{"compound": "PdBi", "space_group": "P63/mmc", "system": "(10-11) surface", "method": "r²SCAN", "work function [eV]": 4.4}
{"compound": "(1 0 0) monoclinic Ba3LaO4 surface", "space_group": "C2/m", "method": "r²SCAN", "work function [eV]": 2.7}
{"compound": "DyGa3", "space_group": "Pm-3m", "system": "(211) surface", "method": "r²SCAN", "work function [eV]": 3.8}
{"compound": "In4Se", "space_group": "I4/m", "system": "(210) surface", "method": "r2SCAN+rVV10", "work function [eV]": 4.0}
{"compound": "(1 1 0) tetragonal SbSc5Te4 surface", "space_group": "I4/m", "method": "r²SCAN", "work function [eV]": 3.2}
{"compound": "(1 1 6) tetragonal B2Co2Ta surface", "space_group": "I4/mmm", "system": "non-spin-polarized", "method": "r²SCAN", "work function [eV]": 4.5}
{"compound": "(1 3 2) orthorhombic NiTi2Zr surface", "space_group": "Cmcm", "system": "non-spin-polarized", "method": "r²SCAN", "work function [eV]": 3.7}
{"compound": "(2 1 1) tetragonal Cu4YZn2 surface", "space_group": "I4/mmm", "method": "r²SCAN", "work function [eV]": 4.0}
{"compound": "(10-12) AlB2-type B2Zr surface", "space_group": "P6/mmm", "measured": "B2Zr (P6/mmm): work function 3.67 eV (extrapolated to 0 K; increases linearly with temperature, thermionic emission)", "method": "r²SCAN", "work function [eV]": 3.9}
{"compound": "(11-26) rhombohedral Co2Fe7Lu3 surface", "space_group": "R-3m", "method": "r²SCAN", "work function [eV]": 3.7}
{"compound": "(1 0 1) tetragonal CdSr4Tl3 surface", "space_group": "I4/mmm", "method": "GGA-PBEsol", "work function [eV]": 2.8}
{"compound": "Sc4GaO", "space_group": "Cmcm", "system": "(010) surface", "method": "r²SCAN", "work function [eV]": 2.6}
{"compound": "(1 1 3) orthorhombic AuMg6 surface", "space_group": "Cmcm", "method": "r²SCAN", "work function [eV]": 3.6}
{"compound": "(1 0 0) orthorhombic AlCu4La surface", "space_group": "Cmmm", "method": "r²SCAN", "work function [eV]": 3.7}
{"compound": "(2 1 1) cubic NbW3 surface", "space_group": "Fm-3m", "method": "r2SCAN+rVV10", "work function [eV]": 4.2}
{"compound": "(21-32) hexagonal Fe3Si2Zr surface", "space_group": "P6/mmm", "method": "r²SCAN", "work function [eV]": 4.2}
{"compound": "Hf5NiSb3", "space_group": "P63/mcm", "system": "(0001) surface, no spin", "method": "r²SCAN", "work function [eV]": 3.4}
{"compound": "(10-11) hexagonal Co3GaZr2 surface", "space_group": "P6_3/mmc", "method": "r²SCAN", "work function [eV]": 3.5}
{"compound": "(1 0 3) tetragonal Al5PaRh surface", "space_group": "P4/mmm", "method": "r²SCAN", "work function [eV]": 4.2}
{"compound": "(1 5 1) orthorhombic CoTc2 surface", "space_group": "Cmcm", "method": "r²SCAN", "work function [eV]": 4.6}
{"compound": "(0001) hexagonal B4LuTi surface", "space_group": "P6/mmm", "method": "r²SCAN", "work function [eV]": 3.3}
{"compound": "(0 0 1) tetragonal Ag4Zn3 surface", "space_group": "I4/mmm", "method": "r²SCAN", "work function [eV]": 4.2}
{"compound": "MgNiAl3", "space_group": "P21/m", "system": "(30-2) surface, no spin", "method": "r²SCAN", "work function [eV]": 3.6}
{"compound": "YRh5", "space_group": "P6/mmm", "system": "(30-31) surface", "method": "r²SCAN", "work function [eV]": 4.3}